Computed values

Fe4B3 (C2/c) / SevenNet-0 (machine-learned potential) / K_0 257 GPa
SiGe7 (#156) / GGA-PBE / K_0 63 GPa
Hg5S3Se2 (#160) / Stillinger-Weber (force field) / K_0 61 GPa
TiNbCu4Al2 (#123) / PET-OMat-S (machine-learned potential) / K_0 141 GPa
Cu4Ti3Al (#229) / MACE-MPA-0 (machine-learned potential) / K_0 115 GPa
MnFePt (#42) / MACE-MPA-0 (machine-learned potential) / K_0 125 GPa
InGa3As4 (P-43m) / MACE-MPA-0 (machine-learned potential) / K_0 56 GPa
HgZn3S2Te2 (#156) / Stillinger-Weber (force field) / K_0 85 GPa
MgSnS2 (#123) / GGA-PBEsol / K_0 64 GPa
CoRuCuAl (I-4m2) / SevenNet-l3i5 (machine-learned potential) (remark: doubtful: it relaxed to a cell whose proportions differ from the given one's by over 8%) / K_0 187 GPa
In4Al2P3As3 (Cm) / GGA-PBEsol / K_0 67 GPa
In3PAs2 (#44) / PET-MAD-S 1.6 (machine-learned potential) / K_0 59 GPa
Cd2Hg2SSeTe2 (#25) / PET-OMat-S (machine-learned potential) / K_0 39 GPa
galena (lead(II) sulfide) (#225) / r²SCAN / K_0 61 GPa; vs experimental value: bulk modulus 52.8 GPa
YCuTi2O6 (#31) / SevenNet-0 (machine-learned potential) / K_0 104 GPa
TaNbGe (#156) / GGA-PBE / K_0 156 GPa